When a rearranged m-HfO2(001) slab with HF adsorbed on the bare surface at an areal density of 5.7 nm⁻² (1.05 nm² cell) is calculated with rev-vdW-DF2//r2SCAN+rVV10 (remark: a rebuilt layer, which a real surface needn't reach), the shift of the vacuum level from the unmodified surface (against the potential deep in the slab) is -0.36 eV.
We ran r2SCAN+rVV10 on hydroxylated α-Al2O3(0001) with 15.3 × 10¹⁴ bridging OH cm⁻² and 5.8 × 10¹⁴ adsorbed HCl cm⁻² (1.37 nm² cell) and found that its shift of the vacuum level from the unmodified surface (against the potential deep in the slab) is 3.33 eV.
We ran RPBE//r2SCAN+rVV10 on hydroxylated low-cristobalite SiO2(101) with 4.9 non-geminal silanols per nm², after 4.9 HCl per nm² have adsorbed (1.63 nm² cell) and found that its shift of the vacuum level from the unmodified surface (against the potential deep in the slab) is 1.03 eV.
We ran RPBE//r2SCAN+rVV10 on a restructured hexagonal La2O3(0001) surface, hydroxylated with OH groups, onto which 1.7 HCl per nm² have been adsorbed (1.20 nm² cell) (remark: a rebuilt layer, which a real surface needn't reach) and found that its shift of the vacuum level from the unmodified surface (against the potential deep in the slab) is 1.06 eV.